Computed values

Compound, Space group, Case, Method, Remark, Mean transverse strain [%]
ScIn3O6, P-3m1, +1.6% axial strain in the [11-20] direction, DFT (PBE), -, -0.627
ZrO2, P42/nmc, +0.5% uniaxial strain along [110], DFT (PBE), -, -0.102
KSnS2, R-3m, +3% axial strain in the [0001] direction, DFT (PBEsol), -, -0.947
Pb2SnGe, P-4m2, -3% uniaxial strain along [110], DFT (r2SCAN), -, 1.164
rhombohedral indium(II) selenide, -, -2% axial strain in the [0001] direction, PBE+D3(BJ), -, 0.364
K4CdP2, R-3m, +1.6% uniaxial strain along [11-20], DFT (r2SCAN), -, -0.351
Sc2Ge2Te5, P-3m1, -0.5% axial strain in the [11-20] direction, rev-vdW-DF2, -, 0.115
LuFeCrO4, R3m, +2.4% uniaxial strain along [0001], DFT (PBE), -, -0.666
CdI2-type iron dibromide, -, +1% axial strain in the [11-20] direction, rev-vdW-DF2, -, -0.253
iron diantimonide, I4/mcm, +0.5% axial strain in the [001] direction, DFT (PBEsol), -, -0.094
VHfSSe3, P3m1, -1% axial strain in the [11-20] direction, PBE+D3(BJ), -, 0.211
TiSSe, P-3m1, -1% axial strain in the [1-100] direction, PBE+D3(BJ), -, 0.199
Ce2Ru3Pt3B4, P6/mmm, +0.75% uniaxial strain along [0001], DFT (PBEsol), -, -0.309
W4MoN5, P-6m2, +2% axial strain in the [0001] direction, DFT (PBEsol), -, -0.580
Bi2FeAlO6, R3, -0.5% axial strain in the [0001] direction, DFT (PBEsol), not the ground state, 0.077
In2Ga2As3Sb, R3m, -0.75% uniaxial strain along [0001], DFT (PBEsol), -, 0.175
t-hafnium(IV) oxide, -, +2.4% axial strain in the [001] direction, DFT (PBEsol), -, -0.245
InAlN2, P3m1, -4.5% uniaxial strain along [0001], DFT (PBEsol), -, 1.339
Co2AgAu, P-6m2, +2.25% axial strain in the [1-100] direction, DFT (PBEsol), -, -0.799
Mo2SeTe3, P3m1, -1% axial strain in the [0001] direction, rev-vdW-DF2, -, 0.080
In3GaSe4, P3m1, -1.2% axial strain in the [1-100] direction, PBE+D3(BJ), -, 0.297
MnNiAl, P63/mmc, +1% uniaxial strain along [1-100], DFT (PBE), -, -0.262
ZrMoN2, P-6m2, -0.5% axial strain in the [1-100] direction, DFT (PBE), -, 0.160
HgZnSeTe, R3m, -1% axial strain in the [11-20] direction, DFT (PBE), -, 0.312